Ti5Ni3 in P4/mmm was studied in PBEsol, where its lowest optical phonon at the zone centre (negative if imaginary) equals 80.25 cm⁻¹.
ordered In₀.₇₅Al₀.₂₅As₀.₈₇₅Sb₀.₁₂₅ in P3m1 was studied in Hartree-Fock, where its theoretical widest gap near the Fermi level equals 5.236 eV and its theoretical gap between filled and empty levels equals 5.236 eV.
P substituting for Se (next to 3 Zr) in ZrPtSe2Te2 in P3m1 (1 in 8) was studied in vdW-DF-C09 (remark: doubtful: it includes the strain energy of another functional's geometry), where its substitution energy equals 1.17 eV.
Zn₂Rh₄Sc₂B in I4/mmm was studied in r2SCAN, where its formation energy equals -0.78 eV per atom.
Within OFR2, a neutral vacant manganese site (site 1 of 2) in C14 Mn₂Nb (supercell of 36 atoms, under niobium-rich conditions) (remark: doubtful: it includes the strain energy of another functional's geometry) is found to have a formation energy of 2.33 eV.
Within SevenNet-0 (machine-learned potential), ordered In₀.₈Ga₀.₂P₀.₈Sb₀.₂ in Imm2 is found to have a volume of 27.0 Å³ per atom.
A neutral vacant aluminum site (site 2 of 3) in Al₄AgPt₃Sr₂ in P-4m2 (30-atom simulation cell, with respect to the elemental phases) was studied in r2SCAN, where its formation energy equals 2.03 eV.
Within PET-OMat-S (machine-learned potential), ordered AgFeRh₄Al₀.₅Ga₁.₅ in I4/mmm is found to have a shear modulus (Hill average) of 63.44 GPa, a Young's modulus (Hill average) of 170.3 GPa, a highest zone-centre vibration of the computed cell of 315.6 cm⁻¹, an energy of mixing from AgFeRh4Al2 and AgFeRh4Ga2 in the P4/mmm structure of -5.737 meV/atom, a Poisson's ratio (Hill average) of 0.342 and a longitudinal speed of sound in a polycrystal of 5.125 km/s.
Within PBEsol, the Mn₄V₅Ti(110) surface in P4/mmm (slab thickness = 8.1 Å) is found to have a surface energy of 3.07 J/m².
Within DD-r²SCANH, SrGeF₆ in R-3 is found to have a theoretical widest gap near the Fermi level of 13.21 eV and a theoretical gap between filled and empty levels of 13.21 eV.
Within HSE06, a neutral vacant phosphorus site (next to 2 La and 4 Y) in YLaP₂ in P4/mmm (32-atom simulation cell) is found to have a density of states within about 0.4 eV of the Fermi level of 0.208 states/eV per atom.
Within r2SCAN, K2NaPb2Cl8 in P-1 is found to have a volume of 36.2 Å³ per atom.
PbCaGeO₄ in Fdd2 was studied in SevenNet-0 (machine-learned potential) (remark: doubtful: the cell and its end members may not have kept one structure), where its energy of mixing from Ca2GeO4 and Pb2GeO4 in the Fddd structure equals 0.047 meV/atom.
A gallium dopant on a cobalt site in CoRhMnGe in F-43m (doped with 12.5% gallium) was studied in r2SCAN, where its lattice constant a equals 5.927 Å, its mean distance from the doped site to its 8 nearest neighbours equals 2.634 Å and its change in volume per atom equals 1.694 %.
Within PBEsol, the CrV₅(100) surface in Cmmm (slab thickness = 8.3 Å) is found to have a work function of 4.86 eV.
ordered Zn₀.₅Cd₀.₅GeN₂ in Pc was studied in vdW-DF-C09, where its mean electron effective mass equals 0.16 electron masses.
Within HSE06+D3, a two-dimensional (2D) nanosheet of RhPCl₂ in P3m1 (2L) is found to have a mean distance to the nearest neighbour of 2.199 Å, a height between the outermost atoms of 12.35 Å and a mean spacing of the layers of 7.765 Å.
A neutral Sn-on-Pt antisite (5-fold site) in Ba2Pt3AgSn4 in P-4m2 (30-atom cell) was studied in PBEsol, where its density of states within about 0.4 eV of the Fermi level equals 0.492 states/eV per atom.
The (110) surface of Ir3CuAl4 in P4/mmm (10.5 Å film) was studied in r2SCAN, where its surface energy equals 1.88 J/m².
Al₂ScN₃ in P3m1 was studied in optPBE-vdW, where its theoretical widest gap near the Fermi level equals 2.939 eV and its theoretical gap between filled and empty levels equals 2.939 eV.
the PbCsCl₂Br(101) surface in P4/mbm (slab thickness = 9.4 Å) was studied in HSE06, where its surface energy equals 0.15 J/m².
The (11-20) surface of Hg3S2Se in P3m1 (4.2 Å film) was studied in rMS-RPBEl, where its theoretical smallest direct gap equals 1.344 eV.
A gold dopant on an indium site in In₂Pt in Fm-3m (substituted fraction x = 1/16) was studied in r2SCAN, where its lattice constant a equals 6.390 Å, its mean distance from the doped site to its 4 nearest neighbours equals 2.809 Å and its change in volume per atom equals -0.639 %.
The (010) surface of MgCdTe2 in C2/m (6.3 Å film) was studied in PBEsol, where its surface energy equals 0.58 J/m².